Computed values

InScSTe2, sheet, -2% biaxial strain in its plane by GGA-PBEsol (remark: doubtful: the gap is so narrow that the bands may be crossed or inverted) => theoretical direct gap Eg,dir 1.085 eV
AgLiTa2O6 in R3, in the NaLiTa2O6 lattice by HSE06@PBE => theoretical direct gap Eg,dir 4.191 eV